DFT results

Formula  Case  Method  Remark  Result
the aqueous cleavage of the Si-F bond of Si(SiH3)3-F (a cluster model of silicon after a halogen's etch) by OH⁻  3 further explicit waters, etchant at 1 mol/L, associative path  LC-ωPBE-D3(BJ)/SMD//B3LYP-D4  this method missed its lab check; in ωB97M-V/SMD it lies below a neighboring minimum, so is no barrier from that side  Gibbs energy of activation for TS1 measured from the separated reactants (Si-O formation and H transfer, 25 °C) 18.9 kJ/mol
cleavage of the Ge-H bond in Ge(GeH3)2F-H (Ge cluster model) by aqueous HF2⁻  1 M etchant, 3 more waters treated explicitly, associative channel  PBE0-D3(BJ)/SMD//B3LYP-D4  this method missed its lab check; no saddle was found, so a constrained structure stands in for it  G_rel of the 1st TS (forming Ge–F bond, 25 °C, zero at separated reactants) 38.0 kJ/mol
NH3-aided aqueous reaction of water with the SiGe model cluster Ge(SiH3)(OH)2-SiH3 that breaks the Ge–Si bond  1 M etchant, 3 more waters treated explicitly, associative channel  ωB97M-V/C-PCM//B3LYP-D4  this method missed its lab check; in ωB97M-V/SMD it lies below a neighboring minimum, so is no barrier from that side  Gibbs energy of activation for TS1 measured from the separated reactants (Ge-O formation and H transfer, 25 °C) 49.4 kJ/mol
reaction of the SiGe oxide model cluster GeF3-OSiH3 with HF and H3O⁺ in water that breaks the Ge–O bond  with 3 extra water molecules treated explicitly, 1 mol L⁻¹ preassembled etchant, via an associative pathway  ωB97M-V/SMD//B3LYP-D4  this method missed its lab check; no saddle was found, so a constrained structure stands in for it; in ωB97M-V/SMD it lies below a neighboring minimum, so is no barrier from that side  Gibbs energy of activation for TS1 measured from the separated reactants (Ge-F formation and H transfer, 25 °C) 30.7 kJ/mol
aqueous cleavage of the Si-N bond of Si(OH)2-NH in the ring Si(OH)2NH(SiH2NH) (a cluster model of silicon nitride) by HF with H3O⁺  with 3 extra water molecules treated explicitly, 1 mol L⁻¹ preassembled etchant, via an associative pathway  ωB97M-V/C-PCM//B3LYP-D4  this method missed its lab check; in ωB97M-V/SMD it lies below a neighboring minimum, so is no barrier from that side  ΔG_TS1 vs. isolated reactants (Si–F bond making plus 2 H transfers, T = 25 °C) -18.6 kJ/mol
reaction of SiHF2-H with F⁻ in water that breaks the Si–H bond  1 M etchant, 3 more waters treated explicitly, associative channel  LC-ωPBE-D3(BJ)/SMD//B3LYP-D4  this method missed its lab check; no saddle was found, so a constrained structure stands in for it  G_rel of the 1st TS (forming Si–F bond, 25 °C, zero at separated reactants) 30.5 kJ/mol
aqueous-phase attack of the HF2⁻ ion that cleaves the Si–N bond of SiF3-NH2 (a cluster representing silicon nitride)  1 M etchant, 3 more waters treated explicitly, associative channel  r2SCAN-D4/SMD//B3LYP-D4  this method missed its lab check; no saddle was found, so a constrained structure stands in for it  G_rel of the 1st TS (forming Si–F bond, 25 °C, zero at separated reactants) 26.1 kJ/mol
the aqueous oxidation of the Si-H bond of Si(SiH3)(OH)2-H (a cluster model of silicon) by H2O2  3 further explicit waters, etchant at 1 mol/L, multistep oxidation  LC-ωPBE-D3(BJ)/SMD//B3LYP-D4  this method missed its lab check; in ωB97M-V/SMD it lies below a neighboring minimum, so is no barrier from that side  Gibbs energy of activation for TS1 measured from the separated reactants (Si-O formation and H transfer, 25 °C) 68.4 kJ/mol
aqueous cleavage of the Ge-O bond of Ge(GeH3)3-OH (a cluster model of germanium) by F⁻  1 M etchant, 3 more waters treated explicitly, associative channel  ωB97M-V/SMD//B3LYP-D4  this method missed its lab check; no saddle was found, so a constrained structure stands in for it  G_rel of the 1st TS (forming Ge–F bond, 25 °C, zero at separated reactants) 62.6 kJ/mol
oxidation of the Si–Ge bond in the SiGe cluster model Si(SiH3)2(OH)-GeH3 by HO2⁻ in water  3 extra explicit H2O, [etchant] = 1 M, multistep oxidation pathway  r2SCAN-D4/SMD//B3LYP-D4  this method missed its lab check; in ωB97M-V/SMD it lies below a neighboring minimum, so is no barrier from that side  G_rel of the 1st TS (forming Si–O bond, 25 °C, zero at separated reactants) 18.4 kJ/mol
aqueous cleavage of the Si-Si bond of Si(OH)-Si under the dimer of a nine-atom cage cut from Si(100) and capped with H (a cluster model of silicon) by HF  1 M etchant, 3 more waters treated explicitly, associative channel  LC-ωPBE-D3(BJ)/SMD//B3LYP-D4  this method missed its lab check; in ωB97M-V/SMD it lies below a neighboring minimum, so is no barrier from that side  ΔG_TS1 vs. isolated reactants (Si–F bond making plus 2 H transfers, T = 25 °C) 56.4 kJ/mol
aqueous cleavage of the Ge-Si bond of Ge(OSiH3)(SiH3)2-SiH3 (a cluster model of SiGe under its native oxide) by F⁻  1 M etchant, 3 more waters treated explicitly, associative channel  ωB97M-V/C-PCM//B3LYP-D4  this method missed its lab check; no saddle was found, so a constrained structure stands in for it  G_rel of the 1st TS (forming Ge–F bond, 25 °C, zero at separated reactants) 53.8 kJ/mol
the aqueous cleavage of the Si-O bond of Si(CH3)2(OSi(CH3)3)-OSi(CH3)3 by OH⁻  3 further explicit waters, etchant at 1 mol/L, associative path  r2SCAN-D4/SMD//B3LYP-D4  this method missed its lab check; in ωB97M-V/SMD it lies below a neighboring minimum, so is no barrier from that side  G_rel of the 1st TS (forming Si–O bond, 25 °C, zero at separated reactants) 81.6 kJ/mol
Mo-O cleavage by aqueous HO2⁻ (O-O bond preserved) in a MoO2(OH)-OMoO2OH cluster representing MoO3  3 added explicit waters, c(etchant) = 1 mol/L, via initial addition of the new group to the metal  ωB97M-V/SMD//B3LYP-D4  this method missed its lab check; the vibrations don't confirm a saddle; includes the metal's uptake of water; the metal may hold too few waters; forms with a further bridge, which can be much lower, were left out  G_rel of the 1st TS (forming Mo–O bond, 25 °C, zero at separated reactants) -70.1 kJ/mol; free energy at 25 °C of the third activated complex (cleavage of the Mo-O bond) with the separated reactants taken as zero -48.8 kJ/mol
aqueous-phase oxidation of GeF3-H at the Ge-H bond by the HO2⁻ anion  3 extra explicit H2O, [etchant] = 1 M, multistep oxidation pathway  PBE0-D3(BJ)/SMD//B3LYP-D4  this method missed its lab check; no saddle was found, so a constrained structure stands in for it; in ωB97M-V/SMD it lies below a neighboring minimum, so is no barrier from that side  G_rel of the 1st TS (forming Ge–O bond, 25 °C, zero at separated reactants) 26.1 kJ/mol